Calculated properties

Q: What does HSE06 give for the (110) surface of Sc4ZrNi5 in P4/mmm (6.6 Å film)?
A: The calculated Eg is 0.00 eV.

Q: What does HSE06 give for Ni substituting for V in zircon-type LuVO4 in I41/amd (1 in 6) (remark: doubtful: it includes the strain energy of another functional's geometry)?
A: The ΔE_sub is 10.55 eV.

Q: What does HSE06 give for Cr substituting for Si in ilmenite-type ZnSiO3 in R-3 (1 in 8) (remark: doubtful: it includes the strain energy of another functional's geometry)?
A: The ΔE_sub is 3.07 eV.

Task: estimate the r2SCAN result for Ba₃ScPb₂O₉ (barium scandium lead oxide) in P3̄m1.
Answer: near-Fermi-level density of states (DOS, window half-width ≈ 0.4 eV) 0.682 states/eV per atom

Task: estimate the HISS result for a (112̄0) slab of Cd₄ZnO₅ (cadmium zinc oxide) in R3m (d_slab = 3.5 Å).
Answer: electron affinity 3.48 eV

Q: What does HSE06 give for Rb2TiBrCl5 in I4mm?
A: The cell volume per atom is 29.9 Å³ per atom.

Q: What does HSE12s give for KRb₂OCl(110) in Cmcm (d_slab = 15.8 Å)?
A: The calculated Eg is 1.81 eV.

Q: What does r2SCAN give for the La-Pt-Pd-In compound LaPtPdIn in R3m?
A: The cell volume per atom is 22.3 Å³ per atom.

Task: estimate the PBEsol result for Pd₆Au₃In₂Sb (palladium gold indium antimonide) in Immm.
Answer: ΔHf -0.39 eV per atom

Q: What does HSE06 give for a molybdenum dopant on a gallium site (4-fold site) in alpha-Ga₄GeO₈ in C2/m (12.5% Mo substitution) (remark: doubtful: the cells may differ in a second way, such as a distortion that only some of them made, so their differences needn't come from the stated change)?
A: The calculated widest band gap in the vicinity of the Fermi level is 1.900 eV, the calculated E_LUMO − E_HOMO is 1.071 eV, the total magnetic moment per cell is 3 μB and the largest local magnetic moment (spin contribution) is 1.808 μB.

Task: estimate the r2SCAN+D3(BJ) result for a magnesium dopant on a barium site (site 2 of 3) in Ba₄Ta₂O₉ (barium tantalum oxide) in P6₃/m (substitution level 1/8).
Answer: calculated widest band gap in the vicinity of the Fermi level 4.419 eV and calculated E_LUMO − E_HOMO 4.419 eV

Task: estimate the N12 result for AlYCO(112̄0) in R3̄m (d_slab = 6.9 Å).
Answer: ionisation energy 3.16 eV

Task: estimate the r2SCAN+D3(BJ)-ATM result for the Sr-Pd-Cu-Sn compound Sr₂PdCu₃Sn₄ in P4̄m2.
Answer: near-Fermi-level density of states (DOS, window half-width ≈ 0.4 eV) 0.410 states/eV per atom

Q: What does r2SCAN give for a zirconium dopant on a hafnium site (site 2 of 2) in GaHf₄GeC₂ in P6̄m2 (substitution level 1/16)?
A: The a-axis length is 3.294 Å, the lattice parameter c is 13.68 Å, the average nearest-neighbor distance at the 3-coordinate dopant site is 2.309 Å and the relative change in mean atomic volume is 0.312 %.

Q: What does HSE06 give for the Co-Pt-Cu compound CoPt₂Cu in R3m?
A: The magnetic moment is 0.56 μB/atom.

Q: What does r2SCAN give for the Ta-Zn compound TaZn₃ in P4/mmm?
A: The near-Fermi-level density of states (DOS, window half-width ≈ 0.4 eV) is 0.235 states/eV per atom.